DFT results

When CH3OH* → CH3O* + H* on Ru(0001) already carrying 2.0 × 10¹⁴ CH2CHCHCH2/cm² (1.02 nm² cell) is calculated with r2SCAN+rVV10//rev-vdW-DF2 (remark: not checked against measurements), the reaction energy with each species adsorbed separately is -0.65 eV. We ran HSE06 on r2SCAN geometries on an O atom (bonded to 4 Zn; 3.32 Å from the defect) at interstitial H (charge -1; as a hydroxyl; nearest metals Zn at 2.5 Å, Ga at 2.5 Å, Zn at 2.6 Å, Ga at 2.7 Å and Zn at 2.8 Å) in amorphous InGaZnO_x (In/Ga/Zn molar ratio 1/1/2) (remark: such values missed their lab check; a learned potential made the glass; metals trap two of the electrons, and in HSE06 such forms are almost never as stable as charge +1; includes a lasting rearrangement of the glass) and found that its oxygen-17 quadrupolar coupling C_Q is 3.14 MHz. When one extra Rh atom in phosphosilicate glass whose P:Si atomic ratio is 1:8 (charge 0, mean over cells' lowest sites) is calculated with HSE06 on r2SCAN geometries (remark: not checked against measurements; the glass is a bond-switching model), the E_sol vs. isolated Rh atom is -1.58 eV. We ran optB88-vdW//rev-vdW-DF2 on TiI4 on the Si-terminated TiSi2(111) slab (Strukturbericht C54, initial I adatom density 5.9 per nm²) (1.36 nm² cell) (remark: the same calculation in rev-vdW-DF2 missed its lab check on clean surfaces; the layer has a lower arrangement that the search missed) and found that its adsorption energy, with more negative values meaning stronger binding is -0.80 eV. When Ni in solid solution in niobium mononitride (NbN) (#187) (rich limits set by the pure elements or spontaneous vacancies, ignoring other compounds) is calculated with PBEsol on r2SCAN geometries (remark: the same calculation in r2SCAN missed its lab check), the equilibrium activation energy Q for diffusion via Nb vacancies in the Nb-rich limit, measured from its lowest-energy site is 5.99 eV, the equilibrium E_a for N-vacancy-assisted diffusion from the ground-state site, Nb-rich is 4.81 eV, the equilibrium E_a for Nb-vacancy-assisted diffusion from the ground-state site, N-rich is 3.32 eV and the equilibrium activation energy Q for diffusion via N vacancies in the N-rich limit, measured from its lowest-energy site is 12.80 eV. When ZnO with 8.33% cation-site Ca doping in the layered-hexagonal (h-BN-type) phase, layers held planar (clamped to the wurtzite phase's (0001) plane at +2% biaxial strain, one quasi-random Zn44Ca4O48 cell) is calculated with GGA-PBEsol (remark: the same calculation in HSE06 missed its lab check), the calculated bandgap (counting any defect levels) is 1.23 eV. We ran PBEsol on HSE06 geometries on Cd on Ga's site next to Mg on Ga's site in zinc-blende GaP (F-43m) (charge -1, spin 1/2, about Cs symmetry, nucleus: Mg with 4 P at 2.45 to 2.49 Å, part of the defect, 2.49 Å from the atom with the most spin) (remark: the isotropic part lacks core polarization) and found that its ²⁵Mg Fermi contact term a_iso is 0.62 MHz and its anisotropic ²⁵Mg hyperfine coupling constant b (A∥ = a + 2b) is -0.64 MHz. When BAs (F-43m) (in compression along [111], other stresses relaxed) is calculated with r²SCAN, the initial modulus of elasticity is 342 GPa. We ran LAK on r2SCAN geometries on a Zn atom (bonded to 4 O at 1.95 to 2.00 Å) in amorphous In-Zn oxide (In:Zn = 1:2) (defect-free, quenched sample 3) (remark: such values missed their lab check; a learned potential made the glass) and found that its C_Q (e²qQ/h) of ⁶⁷Zn is -19.3 MHz. When a free-standing 0.73 nm thick (100) film of PtAl (P213) (6 atomic layers, both faces Al/Pt-terminated and cut 0.92 Å above the next Al/Pt layer, with 4.2 F atoms/nm² adsorbed in an ordered layer on the top face) is calculated with RPBE on rescaled r2SCAN geometries (remark: not checked against measurements), the surface binding energy per adsorbed F atom with respect to ½ F2 (negative if favourable, not ZPE-corrected) is -3.76 eV. We ran optB88-vdW//rev-vdW-DF2 on PH3* on Al-terminated Ni2Al3(10-11) (remark: the same calculation in rev-vdW-DF2 missed its lab check on binding energies) and found that its ΔG of adsorption at 200 °C and a pressure of 10 Pa, harmonic adsorbate model is 0.37 eV, its ΔG of adsorption at 300 °C and a pressure of 10 Pa, harmonic adsorbate model is 0.58 eV and its ΔG of adsorption at 400 °C and a pressure of 10 Pa, harmonic adsorbate model is 0.79 eV. We ran DD-r2SCAN on a Cu interstitial (Cu_i) in α-aluminium oxide (net spin 1 μB at charge 0 and 0 μB at charge -1, in a metastable form at charge 0) (remark: one charge is never the lowest (negative U)) and found that its (1−/0) CTL above the VBM is 7.84 eV and its (1−/0) CTL below the CBM is 2.31 eV.